Computed values

When orthorhombic SrY2Se4 in No. 62 is calculated with r²SCAN, the enthalpy of formation is -2.27 eV per atom.
When monoclinic NaLiHfO3 in No. 15 is calculated with r²SCAN, the enthalpy of formation is -2.90 eV per atom.
When LuPtF7 in P21/c is calculated with r²SCAN, the enthalpy of formation is -2.81 eV per atom.
We ran r²SCAN on orthorhombic Sc6MgNi2 in No. 71 and found that its enthalpy of formation is -0.21 eV per atom.
We ran HSE on monoclinic Rb2GeS3 in No. 12 and found that its enthalpy of formation is -1.05 eV per atom.
We ran r²SCAN on orthorhombic Ba2CuSn3 in No. 69 and found that its enthalpy of formation is -0.63 eV per atom.
We ran r²SCAN+U on trigonal Mn2V3O8 in No. 159 and found that its enthalpy of formation is -2.34 eV per atom.
When hexagonal Sr2Zn6Si3 in No. 189 is calculated with r²SCAN, the enthalpy of formation is -0.32 eV per atom.
We ran r²SCANh on pyrochlore Lu2V2O7 in No. 227 and found that its enthalpy of formation is -3.28 eV per atom.
We ran r²SCAN on monoclinic Ca2Cu2HfS5 in No. 12 and found that its enthalpy of formation is -1.58 eV per atom.
When cubic La3Al5O12 in No. 230 is calculated with HSE, the enthalpy of formation is -3.31 eV per atom.
We ran r²SCAN on hexagonal CaLaPt2P2 in No. 187 and found that its enthalpy of formation is -1.41 eV per atom.
When CaZr4O9 in P4/n is calculated with HSE, the enthalpy of formation is -3.48 eV per atom.
When monoclinic Rb2WO4 (rubidium tungstate) in No. 12 is calculated with r²SCAN, the enthalpy of formation is -2.36 eV per atom.
When orthorhombic Mg2PtO4 in No. 74 is calculated with r²SCAN+rVV10, the enthalpy of formation is -2.05 eV per atom.
We ran HSE on orthorhombic Y2GaS in No. 63 and found that its enthalpy of formation is -1.49 eV per atom.